DFT results

ordered ZnSn$_{0.5}$Si$_{0.5}$O$_{3}$ (R3, No. 146) (+3.6% biaxial strain in (11-20), no Poisson relaxation) was studied in rigid-ion Morse (force field), where its total energy per atom referenced to zero strain equals 35.47 meV per atom and its ⟨σ$_{∥}$⟩ (tension positive) equals 13.95 GPa.